Within harmonic transition-state theory on rev-vdW-DF2, the reaction RhCl(PF3)2* → RhCl(PF3)* + PF3* on Rh(111) precovered with 5.7 NH per nm² (1.57 nm² cell) (remark: this method missed its lab check on clean surfaces' barriers; the barrier may be too high, as the path starts above the reactants' lowest state; an earlier saddle may be higher; may be too fast, as any rise to the separated fragments isn't counted) is found to have a log10 of the forward rate constant in s⁻¹ (200 °C) of 5.2, a log10 of the forward rate constant in s⁻¹ (300 °C) of 6.4, a log10 of the forward rate constant in s⁻¹ (400 °C) of 7.2 and a log10 of the reaction probability per collision from the gas (300 °C, if the layer doesn't block it) of 0.0.

The (111) ISF in cubic gallium monoarsenide (F$\bar{4}$3m) (repeated every 46 Å) was studied in HSE06 on r2SCAN geometries, where its calculated band gap without the fault equals 1.354 eV.

(cyclopentadienyl)tris(dimethylamido)hafnium adsorbed on a full inhibitor layer of 3-hexyne (bound by hexyne → C6H9* + ½ H2; 3.2 per nm²), less one molecule per cell, on bare Ru(0001) (1.57 nm² cell) was studied in transition-state theory on r2SCAN+rVV10 (remark: not checked against measurements; with estimated vibrations), where its Arrhenius activation energy of molecular desorption (250 °C) equals 0.65 eV, its log10 of the prefactor of molecular desorption in s⁻¹ (250 °C) equals 19.1, its log10 of the rate constant of molecular desorption in s⁻¹ (150 °C) equals 11.3 and its log10 of the rate constant of molecular desorption in s⁻¹ (250 °C) equals 12.8.

The band of the antisymmetric deformation of CH3 bonded to O (6 modes per cell) at the reacting site after the step O-H* + Hf(OMe)4 → O-Hf(OMe)3* + MeOH on hydroxylated monoclinic HfO2(-111), with 2.3 terminal OH and 2.3 bridging OH per nm² (1.3 nm² cell) was studied in rev-vdW-DF2 (remark: such values missed their lab check in r2SCAN+rVV10; the product may have lower forms), where its harmonic wavenumber (intensity-weighted mean) equals 1445 cm-1.

the Se–Rb pair (neutral atoms, isolated) (lowest electronic state found, head-on collision, by centre-of-mass energy) was studied in scalar-relativistic ωB97M-V (remark: not checked against measurements), where its distance of closest approach (at 1000 eV) equals 0.619 Å and its distance of closest approach (at 3000 eV) equals 0.4345 Å.

Within ωB97M-V/C-PCM//B3LYP-D4, acid attack by aqueous H$_{3}$O⁺ on the silicon nitride model cluster SiF$_{3}$-N(SiH$_{3}$)$_{2}$ with hydrolysis of its Si–N bond (3 further explicit waters, etchant at 1 mol/L, associative path) (remark: this method missed its lab check; the change with temperature is unreliable; ωB97M-V's Si-N barriers are far below those from measured etch rates) is found to have a log10 of the Eyring rate per bond in s⁻¹ (80 °C, 1 mol/L of etchant) of -1.9 and a log10 of the Eyring rate per bond in s⁻¹ (160 °C, 1 mol/L of etchant) of -1.4.

An N atom (bonded to 2 H and C, and to Si of the surface) of intact adsorbed aniline on Si(100)-p(2×2) (clean, buckled dimers) (coverage 0.85 per nm²) was studied in PBEsol ΔSCF on r2SCAN+rVV10 geometries (remark: not checked against measurements), where its core-level N 1s binding-energy shift (relative to N bonded to 2 H and C in gaseous aniline) equals 1.15 eV.

the gas-phase oxidative-addition pathway from IrH(PF$_{3}$)$_{3}$ + H$_{2}$ to IrH$_{3}$(PF$_{3}$)$_{3}$ was studied in ωB97X-D3(BJ), where its reaction entropy at 298 K and 1 bar equals -134.6 J/(mol K) and its zero-point contribution to the reaction enthalpy equals 19.5 kJ/mol.

Within HSE06 on r2SCAN geometries, a Ga atom (neighbours O at 1.85, 1.86, 1.86 and 1.94 Å; nearest metal Ga at 3.03 Å; 6.12 Å from the defect) at an O vacancy holding one H (charge 0; as H on metal; the missing O was bonded to 2 Ga and 1 Zn; nearest metals Ga at 1.7 Å, Ga at 1.8 Å, Zn at 3.1 Å, Zn at 3.4 Å and In at 3.8 Å) in a-InGaZnO$_{4}$ (low density, 5.24 g/cc) (remark: not checked against measurements; a learned potential made the glass; this method's Ga and In couplings were 30 to 70% too small in two measured radicals; the isotropic part lacks core polarization; this form is never the stable one in HSE06) is found to have an isotropic ⁶⁹Ga hyperfine coupling of 35.3 MHz, a principal ⁶⁹Ga hyperfine value (smallest in size) of 33.3 MHz, a principal ⁶⁹Ga hyperfine value (middle in size) of 33.4 MHz and a principal ⁶⁹Ga hyperfine value (largest in size) of 39.4 MHz.

Within HSE06-D3(BJ)//r2SCAN+rVV10, the reaction Co* + 2 Cl* + DME(g) → Co vacancy + CoCl2(DME)(g) (DME = 1,2-dimethoxyethane) at a top Co atom (originally bonded to 5 Cl) on CoCl$_{2}$(10$\bar{1}$4) surface (1.49 nm² cell) (remark: not checked against measurements) is found to have an overall reaction energy per atom removed of 1.61 eV.

Si–O bond cleavage in SiF$_{3}$-OAs(OH)$_{2}$ (a cluster model of As-doped oxide) by HF$_{2}$⁻ in aqueous solution (3 further explicit waters, etchant at 1 mol/L, associative path) was studied in PBE0-D3(BJ)/SMD//B3LYP-D4 (remark: this method missed its lab check), where its Gibbs energy barrier at 25 °C (largest rise from the reactants or any minimum reached first) equals 34.5 kJ/mol and its log10 of the Eyring rate per bond in s⁻¹ (25 °C, 1 mol/L of etchant) equals 6.8.

The etch step (*O)3Si(CH3) + HF(g) + H2O(g) → (*O)2SiF(CH3) + *OH + H2O(g) (HF breaking the Si-O back bond, with H2O as the proton's relay) on amorphous SiO$_{2}$ with a surface Si-CH$_{3}$ density of 4.1 nm⁻² (at the Si that starts bonded to O at 1.61, O at 1.64, O at 1.66 and C at 1.84 Å, whose 1.66 Å bond breaks, 1.45 nm² cell) was studied in r2SCAN+rVV10 (remark: may include the release of crowding strain; one patch of a glass that a learned potential made; one site of one small amorphous model), where its length of the new Si-F bond in the product equals 1.59 Å and its length of the new O-H bond in the product equals 0.96 Å.

Within rev-vdW-DF2, Pt interstitial inside the layer of free-standing monolayer 1T-PtS$_{2}$ (remark: the same atoms are lower as another defect; not checked against measurements) is found to have a binding energy of the free neutral atom to the sheet (positive if bound) of 3.16 eV.

Substitutional Ga on the Al site in corundum (aluminum(III) oxide) (net spin 0 μB at charge 0 and 1 μB at charge -1) was studied in HSE06 (remark: one charge is never the lowest (negative U); from an extrapolated curve; such values missed their lab check), where its relaxation energy (charge -1, from the geometry of charge 0) equals 1.66 eV and its Huang Rhys factor (charge -1, from the geometry of charge 0) equals 31.

H_i near the interfaces of HfO$_{2}$ with a SiO$_{2}$ interlayer on Si(110) (2.7 Å into the amorphous SiO2 from interface 3, the second interface of SiO2 with HfO2, bonded to 1 O at charge +1, bonded to 2 Hf at charge -1) was studied in HSE06 (remark: one site in one model; one charge is only metastable; its depth differs with its charge; this method missed its lab check), where its transition level above valence band of Si (+1/0) equals 3.44 eV, its transition level below conduction band of Si (+1/0) equals -2.31 eV, its transition level above valence band of amorphous HfO2 (+1/0) equals 6.03 eV, its transition level below conduction band of amorphous HfO2 (+1/0) equals -0.47 eV, its transition level above valence band of amorphous SiO2 (+1/0) equals 6.86 eV and its transition level below conduction band of amorphous SiO2 (+1/0) equals 0.61 eV.

Within HSE06 on r2SCAN geometries, an O atom (bonded to 3 In and 1 Ga at 1.85 to 2.61 Å) in a-InGaZnO (In:Ga:Zn = 2:1:1) (defect-free, quenched sample 2) (remark: such values missed their lab check; a learned potential made the glass) is found to have a quadrupole coupling C_Q of ¹⁷O of 4.65 MHz.